DFT results

At the DFT-PBEsol level, MnFe3Pt2Pd2 [Pmmm] shows a mean density of states in a window of roughly ±0.2 eV centred on EF of 1.130 states/eV per atom, a spin polarization ratio near the Fermi energy of -39.30 % and a maximum local spin moment of 3.123 μB.
At the revTPSS level, CeZr [R-3m] (+1% biaxial strain in the (0001) plane) shows a mean density of states in a window of roughly ±0.2 eV centred on EF of 2.238 states/eV per atom and an average band velocity magnitude at EF of 2.818 10⁵ m/s.